* low-density amorphous InGaZnO₄ (5.24 g/cm³), O atom (bonded to 2 In and 1 Zn; 2.52 Å from the defect) at interstitial H (charge -1; as a hydroxyl; nearest metals Zn at 2.5 Å, In at 2.7 Å, Zn at 2.7 Å, Ga at 3.0 Å and Zn at 3.2 Å): DFT (r2SCAN) (remark: such values missed their lab check; a learned potential made the glass; metals trap two of the electrons, and in HSE06 such forms are almost never as stable as charge +1; includes a lasting rearrangement of the glass) ¹⁷O quadrupole coupling constant (C_Q) 4.86 MHz, electric-field-gradient (EFG) asymmetry η 0.65